- gaseous Nb(tBu)Cl4, name: (tert-butyl)tetrachloroniobium: ωB97X-D3(BJ) Nb–C distance (center to ligand) 2.138 Å, shortest center-to-ligand Nb-Cl distance 2.268 Å, longest centre–ligand distance r_max(Nb–Cl) 2.311 Å, minimum bond angle θ(C–Nb–Cl) 93 degrees, largest C–Nb–Cl bond angle 118 degrees, smallest Cl–Nb–Cl bond angle 87 degrees
- interstitial chlorine near the interface between amorphous Al2O3 and the underlying amorphous InGaZnO4, 0.9 Å into the amorphous InGaZnO4 from interface 1, bonded to 1 Ga + 1 Zn at charge +1, bonded to 1 Ga + 1 Zn at charge -1: HISS (remark: one site in one model; shallow levels aren't counted; includes a wider rearrangement of the stack; the defect moves or rebonds away from this site) lowest-formation-energy charge state with the Fermi level at the valence band edge of amorphous InGaZnO4 1 e, most stable charge state when EF lies at the CBM of a-InGaZnO4 -1 e
- chlorine-passivated α-Al2O3(0001), 5.1 terminal Cl + 5.1 bridging OH per nm², surface Al atom (bonded to 3 O, and to N of the adsorbate; 2.1 Å below the adsorbate-free surface's top heavy atom; one of 2 alike) beside the adsorbed product of the step O-H* + Hf(NEtMe)4 → O-Hf(NEtMe)3* + HNEtMe, coverage 0.73 per nm²: r2SCAN on r2SCAN+rVV10 geometries (remark: the product may have lower forms) net Bader charge of the aluminum atom in the ground state 2.46 e, q_Bader(Al) with the core hole (hole charge included) 2.88 e, difference between the highest and lowest initial-state Al 2p3/2 shifts of like atoms 0.33 eV
- Ta(110)-supported Nb5 cluster, unreacted with the surface: r2SCAN+rVV10 (remark: this method missed its lab check) flat-lying to heaped or upright conversion energy 0.76 eV